Crystal; Symmetry; System; Method; Result
Zn3Mg3S4Se2; P4mm; -; BEEF-vdW; volume 18.6 Å³/atom
CaNaAt3; P63/mmc; P = 3 GPa; HSE06; computed smallest direct gap 2.299 eV
Ga2SrB2N; I4/mmm; -; MS2; density of states within about 0.2 eV of the Fermi level 0.199 states/eV per atom
Zn2PbCs2Te4; C2/m; -; MACE-MPA-0+D3(BJ) (machine-learned potential); bulk modulus 21 GPa